First-principles data

RPBE predicts that La2YAlO6 (P21) (remark: doubtful: it includes the strain energy of another functional's geometry) has a ΔH_mix relative to La3AlO6 (Cmc21) and Y3AlO6 (Cmc21) of -1.342 meV atom⁻¹.